DFT results

- BiLaO3 (space group R3c, no. 161): B3LYP calculated E_g^dir 5.03 eV, calculated SOC-corrected band gap 4.70 eV, density 6.55 g cm⁻³, energy relative to the most stable decomposition products 87 meV/atom
- K2Ti2O5 (potassium dititanate) (space group C2/m, no. 12): DFT-HSE06 calculated E_g^dir 5.05 eV